First-principles data

amorphous mixed oxide of indium, gallium and zinc in the atomic proportions 2:1:2, O atom (bonded to 1 In, 1 Ga and 1 Zn at 1.84 to 2.17 Å), defect-free, quenched sample 6 / LAK on r2SCAN geometries (remark: such values missed their lab check; a learned potential made the glass) / quadrupole coupling C_Q of ¹⁷O 4.51 MHz
low-density a-SiO2, reaction Si-O + H2 → Si-H + H-O of one molecule with one Si-O bond, at one 1.62 Å bond picked as typical, with the attacked Si bonded to 4 O, and the leaving O to 2 Si at an angle of 129° to the bond / transition-state theory on r2SCAN+rVV10 (remark: not checked against measurements; the glass is a bond-switching model; no tunnelling or back reaction) / log10 of the prefactor in s⁻¹ (including the zero-point term, 25 °C) 9.9 / log10 of the rate constant in s⁻¹ (once the molecule is beside the bond, 400 °C) -9.8 / log10 of the rate per bond in s⁻¹ (in equilibrium with the gas at 1 bar, 400 °C) -12.9 / log10 of the prefactor in s⁻¹ (including the zero-point term, 400 °C) 10.0 / log10 of the rate constant in s⁻¹ (once the molecule is beside the bond, 900 °C) -1.5 / log10 of the rate per bond in s⁻¹ (in equilibrium with the gas at 1 bar, 900 °C) -4.6
cubic Ni(111) surface (space group No. 225), unreconstructed / r2SCAN+rVV10 on rescaled PBEsol geometries (remark: not checked against measurements) / surface energy 2.43 J/m² [experimental value: Ni (Fm-3m): mean surface energy 1.94 J/m² (at melting point, in vacuum, zero creep)]
interstitial C in the subsurface of Al-terminated NiAl(100), 1.5 C atoms/nm², most stable site up to 2.15 Å deep / RPBE on rescaled rev-vdW-DF2 geometries (remark: the same calculation in rev-vdW-DF2 missed its lab check on pure metals; a host atom moved far off its site; metastable, as a structure with a displaced host atom lies lower) / energy relative to C on the surface 2.14 eV